{"formula": "Yb3Ge5 on SiGe(110)", "xc": "r2SCAN with HSE06 band edges", "n-type barrier height [eV]": 0.873, "p-type barrier height [eV]": 0.162}
{"formula": "Fm-3m ThO2(110) on top of F-43m GaAs(110)", "xc": "r2SCAN+rVV10 with HSE06 band edges", "E_v(ThO2) - E_v(GaAs) [eV]": -3.48, "E_c(ThO2) - E_c(GaAs) [eV]": 1.24}